Y4Bi2NbSbO14 (C2/m) was studied in PBE (remark: doubtful: the cell and its end members may not have kept one structure), where its ΔE_mix vs. Imma Y2BiSbO7 and Imma Y2BiNbO7 equals -1.164 meV atom⁻¹.

Within PBE, the (010) surface plane of herzenbergite (stannous sulfide) (t_film = 10.1 Å) is found to have an electron affinity (EA) of 4.2 eV. Experimentally, SnS (Pnma) has an electron affinity of 3.65 eV (single crystal, 300 K, XPS and IPES).